Formula  Space group  System  Method  Result
Al12NiCu  R-3, rhombohedral  uniaxial [11-20] strain of -1%  DFT (r2SCAN)  density of states within about 0.4 eV of the Fermi level 0.376 states/eV per atom
FeNb6Sb2  P-62m, hexagonal  -  HISS  volume 18 Å³ per atom